| Crystal | Case | Theory | Remark | Result |
|---|---|---|---|---|
| amorphous fluorinated silicon oxide (SiOF) with 7 at.% fluorine (simulation cell Si36F8O68) | reaction Si-F + HF → Si-F + HF of one molecule with one Si-F bond, at one 1.58 Å bond picked for a low transition state, with the attacked Si bonded to F at 1.58, O at 1.60, O at 1.61 and O at 1.61 Å, and the leaving F to Si at 1.58 Å, the 2nd of 2 such | transition-state theory on r²SCAN+rVV10 | not checked against measurements; the glass is a bond-switching model; may be several orders of magnitude too high; no tunnelling or back reaction | decadic logarithm of the rate coefficient in s⁻¹ for a molecule in the site neighbouring the bond at 25 °C -12.5; log10 of the number of reactions per bond per second at 25 °C when equilibrated with the gas at 1 bar -12.5 |
| outward hopping of atomic hydrogen at Si-terminated tetragonal MoSi2(112) | the most weakly bound atom of an adsorbed layer of 9.7 H atoms/nm² (8 per cell), with the others left on the surface, from its most stable site up to 2.15 Å deep to that on the surface, no tunneling | RPBE + harmonic transition-state theory on rescaled rev-vdW-DF2 geometries and vibrations | not checked against measurements | decimal logarithm of the rate constant k in reciprocal seconds at 200 °C 9.2; decimal logarithm of the rate constant k in reciprocal seconds at 300 °C 9.9; decimal logarithm of the rate constant k in reciprocal seconds at 400 °C 10.5 |
| N in-diffusion at Al-terminated RuAl(100) | 1.4 N atoms per nm², from the lowest-energy adsorption site to the lowest-energy subsurface site at depth ≤ 2.15 Å | rev-vdW-DF2 + harmonic transition-state theory | not checked against measurements | decimal logarithm of the rate constant k in reciprocal seconds at 200 °C -16.3; decimal logarithm of the rate constant k in reciprocal seconds at 300 °C -11.2; decimal logarithm of the rate constant k in reciprocal seconds at 400 °C -7.7 |
| gas-phase reaction BH2N(CH3)2 → BN(CH3)2 + H2 | - | transition-state theory on ωB97M-V//PBE0-D3(BJ) with Lindemann falloff | this method missed its lab check on main-group rates | base-10 logarithm of the reaction rate constant in s⁻¹ at 300 °C in N2 at 100 Pa -21.1 |
| gas-phase reaction Mo(CH2CHCH2)4 → Mo(CH2CHCH2)2(CH2CHCH) + CH3CHCH2 | - | transition-state theory on ωB97M-V//PBE0-D3(BJ) with Lindemann falloff | this method missed its lab check on main-group rates | base-10 logarithm of the reaction rate constant in s⁻¹ at 300 °C in N2 at 100 Pa -7.3 |
| a-SiC:H (42 at.% H, Si40C44H60) | reaction Si-CH3 + H2 → Si-H + CH4 of one molecule with one Si-CH3 bond, attack at Si in 4-fold C coordination, breaking a typical 1.88 Å bond to C, which has 3 H and 1 Si nearest neighbors and bond angles of 106°, 108° and 120° with that bond | transition-state theory on r²SCAN+rVV10 | not checked against measurements; the glass is a bond-switching model; other bonds change too; may be several orders of magnitude too high; no tunnelling or back reaction | decadic logarithm of the rate coefficient in s⁻¹ for a molecule in the site neighbouring the bond at 25 °C -35.9; log10 of the number of reactions per bond per second at 25 °C when equilibrated with the gas at 1 bar -44.5 |
| H diffusion toward the bulk at the Ru(0001) surface | the most weakly bound atom of an adsorbed layer of 15.7 H atoms/nm² (9 per cell), with the others left on the surface, from its most stable site on the surface to that up to 2.15 Å deep, no tunneling | BEEF-vdW + harmonic transition-state theory on rescaled rev-vdW-DF2 geometries and vibrations | not checked against measurements | decimal logarithm of the rate constant k in reciprocal seconds at 200 °C 3.0; decimal logarithm of the rate constant k in reciprocal seconds at 300 °C 4.8; decimal logarithm of the rate constant k in reciprocal seconds at 400 °C 6.0 |
| inward diffusion of C at the Si-terminated NiSi2(111) surface | 2.0 C atoms/nm², from its most stable site on the surface to that up to 2.58 Å deep | rev-vdW-DF2 + harmonic transition-state theory | not checked against measurements | decimal logarithm of the rate constant k in reciprocal seconds at 200 °C 5.0; decimal logarithm of the rate constant k in reciprocal seconds at 300 °C 6.4; decimal logarithm of the rate constant k in reciprocal seconds at 400 °C 7.4 |
| C in-diffusion at Al/Sc-terminated Al3Sc(111) | C areal density 1.1 nm⁻², from the energetically preferred site in the top 2.15 Å to that 2.15–4.3 Å below the surface | r²SCAN+rVV10 + harmonic transition-state theory on rescaled rev-vdW-DF2 geometries and vibrations | not checked against measurements | decimal logarithm of the rate constant k in reciprocal seconds at 200 °C -9.9; decimal logarithm of the rate constant k in reciprocal seconds at 300 °C -5.9; decimal logarithm of the rate constant k in reciprocal seconds at 400 °C -3.0 |
| outward H diffusion at Rh(111) | the most weakly bound atom of an adsorbed layer of 14.2 H atoms/nm² (8 per cell), with the others left on the surface, from its most stable site up to 2.15 Å deep to that on the surface, no tunneling | RPBE + harmonic transition-state theory on rescaled rev-vdW-DF2 geometries and vibrations | not checked against measurements | decimal logarithm of the rate constant k in reciprocal seconds at 200 °C 10.7; decimal logarithm of the rate constant k in reciprocal seconds at 300 °C 11.1; decimal logarithm of the rate constant k in reciprocal seconds at 400 °C 11.3 |
| inward diffusion of S at the Al-terminated θ-CuAl2(001) surface | 1.4 S atoms/nm², from its most stable site on the surface to that 2.15 to 5 Å deep | r²SCAN+rVV10 + harmonic transition-state theory on rescaled rev-vdW-DF2 geometries and vibrations | not checked against measurements; rough, as the saddle is mainly a motion of other atoms | decimal logarithm of the rate constant k in reciprocal seconds at 200 °C -31.5; decimal logarithm of the rate constant k in reciprocal seconds at 300 °C -23.8; decimal logarithm of the rate constant k in reciprocal seconds at 400 °C -18.4 |
| H diffusion toward the bulk at the Mo(110) surface | 1.8 H atoms per nm², from the lowest-energy site up to 2.15 Å below the surface to the lowest-energy site 2.15–4.3 Å below it, without tunneling | RPBE + harmonic transition-state theory on rescaled rev-vdW-DF2 geometries and vibrations | - | decimal logarithm of the rate constant k in reciprocal seconds at 200 °C 10.8; decimal logarithm of the rate constant k in reciprocal seconds at 300 °C 11.2; decimal logarithm of the rate constant k in reciprocal seconds at 400 °C 11.5 |
| gas-phase reaction SiF2(CH3)2 → SiF(CH2)(CH3) + HF | - | transition-state theory on r²SCAN-D4//PBE0-D3(BJ) with Lindemann falloff | the same calculation in ωB97M-V missed its lab check on main-group rates; the saddle lies below the separated products | base-10 logarithm of the reaction rate constant in s⁻¹ at 300 °C in N2 at 100 Pa -19.0 |
| gas-phase reaction Al(dmap)(CH3)2 → Al(CH3N(CH3)CHCH(CH3)O)(CH3) + CH4 | dmap: 1-dimethylamino-2-propoxide | transition-state theory on r²SCAN-D4//PBE0-D3(BJ) with Lindemann falloff | the same calculation in ωB97M-V missed its lab check on main-group rates | base-10 logarithm of the reaction rate constant in s⁻¹ at 300 °C in N2 at 100 Pa -9.4 |
| outward hopping of atomic hydrogen at Si-terminated tetragonal WSi2(112) | the most weakly bound atom of an adsorbed layer of 9.7 H atoms/nm² (8 per cell), with the others left on the surface, from its most stable site 2.15 to 4.3 Å deep to that up to 2.15 Å deep, no tunneling | r²SCAN+rVV10 + harmonic transition-state theory on rescaled rev-vdW-DF2 geometries and vibrations | not checked against measurements | decimal logarithm of the rate constant k in reciprocal seconds at 200 °C 13.0; decimal logarithm of the rate constant k in reciprocal seconds at 300 °C 13.1; decimal logarithm of the rate constant k in reciprocal seconds at 400 °C 13.1 |
| inward diffusion of B at the Pt(111) surface | 2.1 B atoms/nm², from its most stable site on the surface to that up to 2.15 Å deep | rev-vdW-DF2 + harmonic transition-state theory | not checked against measurements | decimal logarithm of the rate constant k in reciprocal seconds at 200 °C 12.2; decimal logarithm of the rate constant k in reciprocal seconds at 300 °C 12.4; decimal logarithm of the rate constant k in reciprocal seconds at 400 °C 12.4 |